DFT results

Within DFT-r2SCAN, an O atom (bonded to 3 Ga; 3.00 Å from the defect) at interstitial H (charge +1; as a hydroxyl; nearest metals Ga at 2.4 Å, Ga at 2.5 Å, Ga at 2.6 Å, Ga at 3.0 Å and Ga at 3.4 Å) in amorphous ternary oxide containing indium and gallium in a mole ratio of 1 to 5 (remark: such values missed their lab check; a learned potential made the glass) is found to have a quadrupole coupling C_Q of ¹⁷O of 4.10 MHz and a field-gradient asymmetry η of 0.63.
An O atom (bonded to 2 Ga and 1 Zn; 3.38 Å from the defect) at an O vacancy with one H 2.1 Å away (charge -1; as H on metal; the missing O was bonded to 3 Ga; the metals nearest to the vacant site are Ga at 1.5 Å, Ga at 1.7 Å, Ga at 2.5 Å, Ga at 3.5 Å and Zn at 3.5 Å) in amorphous ternary oxide containing gallium and zinc in a mole ratio of 5 to 1 was studied in DFT-r2SCAN (remark: such values missed their lab check; a learned potential made the glass; metals trap two of the electrons), where its quadrupole coupling C_Q of ¹⁷O equals 5.45 MHz and its field-gradient asymmetry η equals 0.36.
Within LAK on r2SCAN geometries, an O atom (bonded to 4 Zn; 3.18 Å from the defect) at interstitial H (charge -1; as a hydroxyl; nearest metals Ga at 2.4 Å, Zn at 2.4 Å, Zn at 2.5 Å, Zn at 2.6 Å and Zn at 2.7 Å) in amorphous Ga-Zn oxide (Ga:Zn = 1:2) (remark: such values missed their lab check; a learned potential made the glass; metals trap two of the electrons, and in HSE06 such forms are almost never as stable as charge +1) is found to have a quadrupole coupling C_Q of ¹⁷O of 2.58 MHz.
Within LAK on r2SCAN geometries, an O atom (bonded to 1 In, 1 Ga and 2 Zn at 1.91 to 2.19 Å) in a-InGaZnO (In:Ga:Zn = 2:3:1) (defect-free, quenched sample 6) (remark: such values missed their lab check; a learned potential made the glass) is found to have a quadrupole coupling C_Q of ¹⁷O of 1.98 MHz.
An O atom (bonded to 1 In and 2 Ga; 2.74 Å from the defect) at interstitial H (charge -1; as a hydroxyl; nearest metals Ga at 2.4 Å, In at 2.5 Å, In at 2.6 Å, Ga at 2.6 Å and Ga at 2.8 Å) in amorphous ternary oxide containing indium and gallium in a mole ratio of 1 to 1 was studied in LAK on r2SCAN geometries (remark: such values missed their lab check; a learned potential made the glass; it may ionize in a larger cell; metals trap two of the electrons, and in HSE06 such forms are almost never as stable as charge +1; includes a lasting rearrangement of the glass), where its quadrupole coupling C_Q of ¹⁷O equals 4.61 MHz.
Within LAK on r2SCAN geometries, an O atom (bonded to 1 In and 2 Ga; 2.75 Å from the defect) at an O vacancy holding two H (charge 0; as two H on metals; the missing O was bonded to 4 In; nearest metals In at 2.1 Å, In at 2.2 Å, In at 2.5 Å, In at 2.5 Å and Ga at 3.6 Å) in amorphous In-Ga-Zn oxide (In:Ga:Zn = 3:1:2) (remark: such values missed their lab check; a learned potential made the glass) is found to have a quadrupole coupling C_Q of ¹⁷O of 5.27 MHz.
An O atom (bonded to 1 In, 2 Ga and 1 Zn at 1.98 to 2.22 Å) in a-InGaZnO (In:Ga:Zn = 1:4:1) (defect-free, quenched sample 4) was studied in LAK on r2SCAN geometries (remark: such values missed their lab check; a learned potential made the glass), where its quadrupole coupling C_Q of ¹⁷O equals 3.18 MHz.
Within LAK on r2SCAN geometries, an O atom (bonded to 4 Zn; 2.57 Å from the defect) at an O vacancy holding two H (charge +2; as one H on metal and a hydroxyl; the missing O was bonded to 4 Zn; nearest metals Zn at 1.9 Å, Zn at 1.9 Å, Zn at 2.3 Å, Zn at 2.9 Å and Zn at 3.1 Å) in amorphous Ga-Zn oxide (Ga:Zn = 1:5) (remark: such values missed their lab check; a learned potential made the glass) is found to have a quadrupole coupling C_Q of ¹⁷O of 2.69 MHz.
Within DFT-r2SCAN, an O atom (bonded to 2 In and 1 Ga; 3.00 Å from the defect) at an O vacancy holding one H (charge +1; as H on metal; the missing O was bonded to 2 In and 2 Zn; nearest metals Zn at 1.9 Å, In at 2.0 Å, Zn at 2.3 Å, In at 2.4 Å and Ga at 3.4 Å) in a-InGaZnO₄ (cooling rate 3 K/ps) (remark: such values missed their lab check; a learned potential made the glass) is found to have a quadrupole coupling C_Q of ¹⁷O of 5.50 MHz and a field-gradient asymmetry η of 0.11.
An O atom (bonded to 3 Zn; to 4 Zn without the defect; 3.74 Å from the defect) at an O vacancy holding one H (charge +1; as H on metal; the missing O was bonded to 2 Ga and 2 Zn; nearest metals Ga at 1.8 Å, Ga at 2.1 Å, Zn at 2.4 Å, Zn at 2.4 Å and Zn at 3.5 Å) in amorphous Ga-Zn oxide (Ga:Zn = 1:1) was studied in HSE06 on r2SCAN geometries (remark: such values missed their lab check; a learned potential made the glass; the sign means little, as η is near 1), where its quadrupole coupling C_Q of ¹⁷O equals 4.57 MHz.
Within DFT-r2SCAN, an O atom (bonded to 4 In; to 3 In without the defect; 3.80 Å from the defect) at an O vacancy with one H 2.1 Å away (charge -1; as H on metal; the missing O was bonded to 3 In and 1 Zn; the metals nearest to the vacant site are In at 1.6 Å, In at 1.8 Å, Zn at 2.4 Å, In at 2.8 Å and In at 3.5 Å) in a-InGaZnO (In:Ga:Zn = 10:1:1) (remark: such values missed their lab check; a learned potential made the glass; it may ionize in a larger cell; metals trap two of the electrons, and in HSE06 such forms are almost never as stable as charge +1) is found to have a quadrupole coupling C_Q of ¹⁷O of 2.71 MHz and a field-gradient asymmetry η of 0.80.
An O atom (bonded to 1 In, 1 Ga and 2 Zn at 2.01 to 2.13 Å) in a-InGaZnO (In:Ga:Zn = 5:1:6) (defect-free, quenched sample 5) was studied in r2SCAN with semicore states (remark: such values missed their lab check; a learned potential made the glass), where its quadrupole coupling C_Q of ¹⁷O equals -1.84 MHz.